Computed values

In3GaTeS3 (space group Pm), ε_biax = -1% in the (001) plane / GGA-PBEsol / computed VBM–CBM gap 0.51 eV
Al2Se3S2 (space group Cm), ε_[010] = -1%, uniaxial / HSE / computed VBM–CBM gap 2.67 eV
Y2H2FBr3 (space group P3m1), on the lattice of Sc2H2FBr3 / rev-vdW-DF2 / computed VBM–CBM gap 3.33 eV
AsF3 (space group Fm-3m) / GW (G0W0 from PBE) / computed VBM–CBM gap 3.19 eV
Hf4N3 (space group C2/m), biaxially strained by -3% in the (001) plane, cell otherwise fixed / HSE / computed VBM–CBM gap 0.00 eV
Sr2BiI (space group R-3m) / HSE / computed VBM–CBM gap 1.56 eV
Hf5Bi4 (space group I4/m) / LDA / computed VBM–CBM gap 0.00 eV
V3Se2Te4 (space group P3m1), ferromagnetic / HSE06+D3(BJ) / computed VBM–CBM gap 0.00 eV
Na2TiF6 (sodium hexafluorotitanate) (space group P-31m), lattice parameters set to Ag2TiF6 values / HSE / computed VBM–CBM gap 7.00 eV
Zr2Hf2S7Se (space group Cm) / HSE / computed VBM–CBM gap 1.15 eV
Ti4NiAg (space group P4/mmm), ε_biax = +1% in the (110) plane / OFR2 / computed VBM–CBM gap 0.00 eV
HfSnPt2S8 (space group P2/m), ε_biax = -1% in the (001) plane / HISS+SOC / computed VBM–CBM gap 0.98 eV